Relaxed structures from a DFT study of CH3O adsorbed on Ir(100)

They can include metastable forms and reference structures, such as a clean host or a free molecule. Learned potentials proposed many of the starting structures, and made any amorphous part.

A slab (CH3Ir80O), relaxed in rev-vdW-DF2 with the first 48 atoms held:
85
Lattice="10.9144 0 0 0 10.9144 0 0 0 25" pbc="T T F"
Ir 0 0 6
Ir 2.729 0 6
Ir 5.457 0 6
Ir 8.186 0 6
Ir 0 2.729 6
Ir 2.729 2.729 6
Ir 5.457 2.729 6
Ir 8.186 2.729 6
Ir 0 5.457 6
Ir 2.729 5.457 6
Ir 5.457 5.457 6
Ir 8.186 5.457 6
Ir 0 8.186 6
Ir 2.729 8.186 6
Ir 5.457 8.186 6
Ir 8.186 8.186 6
Ir 1.364 1.364 7.929
Ir 4.093 1.364 7.929
Ir 6.822 1.364 7.929
Ir 9.55 1.364 7.929
Ir 1.364 4.093 7.929
Ir 4.093 4.093 7.929
Ir 6.822 4.093 7.929
Ir 9.55 4.093 7.929
Ir 1.364 6.822 7.929
Ir 4.093 6.822 7.929
Ir 6.822 6.822 7.929
Ir 9.55 6.822 7.929
Ir 1.364 9.55 7.929
Ir 4.093 9.55 7.929
Ir 6.822 9.55 7.929
Ir 9.55 9.55 7.929
Ir 0 0 9.859
Ir 2.729 0 9.859
Ir 5.457 0 9.859
Ir 8.186 0 9.859
Ir 0 2.729 9.859
Ir 2.729 2.729 9.859
Ir 5.457 2.729 9.859
Ir 8.186 2.729 9.859
Ir 0 5.457 9.859
Ir 2.729 5.457 9.859
Ir 5.457 5.457 9.859
Ir 8.186 5.457 9.859
Ir 0 8.186 9.859
Ir 2.729 8.186 9.859
Ir 5.457 8.186 9.859
Ir 8.186 8.186 9.859
Ir 1.376 1.371 11.833
Ir 4.093 1.363 11.84
Ir 6.81 1.371 11.833
Ir 9.55 1.362 11.815
Ir 1.378 4.08 11.834
Ir 4.093 4.097 11.83
Ir 6.808 4.08 11.834
Ir 9.55 4.094 11.814
Ir 1.357 6.818 11.808
Ir 4.093 6.823 11.809
Ir 6.829 6.818 11.808
Ir 9.55 6.82 11.818
Ir 1.357 9.549 11.808
Ir 6.829 9.549 11.808
Ir 9.55 9.55 11.816
Ir 4.093 9.55 11.812
Ir 8.203 2.728 13.641
Ir 10.898 2.728 13.641
Ir 2.723 5.481 13.634
Ir 5.463 5.481 13.633
Ir 8.189 5.461 13.639
Ir 10.911 5.461 13.639
Ir 0.002 8.185 13.635
Ir 2.727 8.183 13.631
Ir 5.458 8.183 13.631
Ir 8.184 8.185 13.635
Ir 2.722 10.886 13.632
Ir 5.464 10.886 13.632
Ir 8.189 10.909 13.639
Ir 10.912 10.909 13.639
Ir 2.658 2.74 13.717
Ir 5.528 2.74 13.717
O 4.093 2.618 15.225
H 4.091 4.551 16.043
C 4.093 3.49 16.362
H 3.19 3.278 16.954
H 4.998 3.28 16.952

A slab (CH3Ir80O), relaxed in rev-vdW-DF2 with the first 48 atoms held:
85
Lattice="10.9144 0 0 0 10.9144 0 0 0 25" pbc="T T F"
Ir 0 0 6
Ir 2.729 0 6
Ir 5.457 0 6
Ir 8.186 0 6
Ir 0 2.729 6
Ir 2.729 2.729 6
Ir 5.457 2.729 6
Ir 8.186 2.729 6
Ir 0 5.457 6
Ir 2.729 5.457 6
Ir 5.457 5.457 6
Ir 8.186 5.457 6
Ir 0 8.186 6
Ir 2.729 8.186 6
Ir 5.457 8.186 6
Ir 8.186 8.186 6
Ir 1.364 1.364 7.929
Ir 4.093 1.364 7.929
Ir 6.822 1.364 7.929
Ir 9.55 1.364 7.929
Ir 1.364 4.093 7.929
Ir 4.093 4.093 7.929
Ir 6.822 4.093 7.929
Ir 9.55 4.093 7.929
Ir 1.364 6.822 7.929
Ir 4.093 6.822 7.929
Ir 6.822 6.822 7.929
Ir 9.55 6.822 7.929
Ir 1.364 9.55 7.929
Ir 4.093 9.55 7.929
Ir 6.822 9.55 7.929
Ir 9.55 9.55 7.929
Ir 0 0 9.859
Ir 2.729 0 9.859
Ir 5.457 0 9.859
Ir 8.186 0 9.859
Ir 0 2.729 9.859
Ir 2.729 2.729 9.859
Ir 5.457 2.729 9.859
Ir 8.186 2.729 9.859
Ir 0 5.457 9.859
Ir 2.729 5.457 9.859
Ir 5.457 5.457 9.859
Ir 8.186 5.457 9.859
Ir 0 8.186 9.859
Ir 2.729 8.186 9.859
Ir 5.457 8.186 9.859
Ir 8.186 8.186 9.859
Ir 1.377 1.378 11.834
Ir 4.086 1.376 11.833
Ir 6.822 1.357 11.808
Ir 9.553 1.357 11.808
Ir 1.36 4.093 11.831
Ir 4.094 4.093 11.84
Ir 6.821 4.093 11.813
Ir 9.548 4.093 11.809
Ir 1.377 6.808 11.834
Ir 4.086 6.81 11.834
Ir 6.822 6.829 11.808
Ir 9.553 6.829 11.808
Ir 1.363 9.55 11.814
Ir 4.095 9.55 11.816
Ir 6.821 9.55 11.817
Ir 9.551 9.55 11.818
Ir 8.187 0.002 13.635
Ir 5.485 2.722 13.633
Ir 8.188 2.727 13.632
Ir 10.889 2.723 13.634
Ir 5.485 5.464 13.633
Ir 8.188 5.458 13.632
Ir 10.89 5.463 13.634
Ir 2.729 8.203 13.641
Ir 5.462 8.189 13.639
Ir 8.187 8.184 13.635
Ir 10.91 8.189 13.64
Ir 2.729 10.898 13.641
Ir 5.462 10.912 13.639
Ir 10.91 10.911 13.64
Ir 2.716 2.658 13.718
Ir 2.716 5.527 13.718
O 2.833 4.094 15.227
H 0.895 4.106 16.032
C 1.954 4.098 16.359
H 2.155 3.193 16.95
H 2.167 5 16.951

A slab (CH3Ir80O), relaxed in rev-vdW-DF2 with the first 48 atoms held:
85
Lattice="10.9144 0 0 0 10.9144 0 0 0 25" pbc="T T F"
Ir 0 0 6
Ir 2.729 0 6
Ir 5.457 0 6
Ir 8.186 0 6
Ir 0 2.729 6
Ir 2.729 2.729 6
Ir 5.457 2.729 6
Ir 8.186 2.729 6
Ir 0 5.457 6
Ir 2.729 5.457 6
Ir 5.457 5.457 6
Ir 8.186 5.457 6
Ir 0 8.186 6
Ir 2.729 8.186 6
Ir 5.457 8.186 6
Ir 8.186 8.186 6
Ir 1.364 1.364 7.929
Ir 4.093 1.364 7.929
Ir 6.822 1.364 7.929
Ir 9.55 1.364 7.929
Ir 1.364 4.093 7.929
Ir 4.093 4.093 7.929
Ir 6.822 4.093 7.929
Ir 9.55 4.093 7.929
Ir 1.364 6.822 7.929
Ir 4.093 6.822 7.929
Ir 6.822 6.822 7.929
Ir 9.55 6.822 7.929
Ir 1.364 9.55 7.929
Ir 4.093 9.55 7.929
Ir 6.822 9.55 7.929
Ir 9.55 9.55 7.929
Ir 0 0 9.859
Ir 2.729 0 9.859
Ir 5.457 0 9.859
Ir 8.186 0 9.859
Ir 0 2.729 9.859
Ir 2.729 2.729 9.859
Ir 5.457 2.729 9.859
Ir 8.186 2.729 9.859
Ir 0 5.457 9.859
Ir 2.729 5.457 9.859
Ir 5.457 5.457 9.859
Ir 8.186 5.457 9.859
Ir 0 8.186 9.859
Ir 2.729 8.186 9.859
Ir 5.457 8.186 9.859
Ir 8.186 8.186 9.859
Ir 1.366 1.368 11.812
Ir 4.103 1.356 11.843
Ir 6.806 1.353 11.846
Ir 9.545 1.369 11.81
Ir 1.361 4.096 11.815
Ir 4.089 4.091 11.814
Ir 6.824 4.09 11.813
Ir 9.553 4.095 11.815
Ir 1.361 6.816 11.814
Ir 4.09 6.827 11.813
Ir 6.826 6.823 11.812
Ir 9.553 6.816 11.814
Ir 1.367 9.547 11.811
Ir 9.548 9.545 11.81
Ir 4.105 9.563 11.846
Ir 6.813 9.555 11.84
Ir 2.689 0.001 13.638
Ir 10.908 0 13.63
Ir 2.723 2.734 13.638
Ir 8.189 2.732 13.638
Ir 10.913 2.728 13.637
Ir 5.457 2.759 13.64
Ir -0.001 5.457 13.64
Ir 2.727 5.458 13.638
Ir 5.457 5.456 13.631
Ir 8.187 5.457 13.638
Ir 5.456 8.146 13.648
Ir 0.001 8.185 13.635
Ir 2.719 8.183 13.636
Ir 8.197 8.18 13.637
Ir 8.22 10.912 13.635
Ir 5.464 10.906 13.744
O 5.359 10.879 15.682
H 5.237 8.813 15.982
H 6.796 9.583 16.448
C 5.701 9.736 16.424
H 5.312 9.865 17.448
